First-principles data

Crystal & Case & Functional & Remark & σ̄_lat at peak normal stress, tension positive [GPa] & τ$_{b}$ at peak σ$_{n}$ [GPa] \\
\hline
substitutional Ni at the Σ5(310)[001] symmetric tilt grain boundary in fcc Cu & 0 K tensile test normal to the grain boundary with no lateral cell relaxation, one Ni atom for every 0.20 nm² of boundary, 40-site bicrystal model measuring 3.6 Å in its narrowest direction with a boundary every 12 Å & DFT-r2SCAN & the boundary hardly binds this guest, so it's unlikely to reach this coverage & 11.8 & 0.0 \\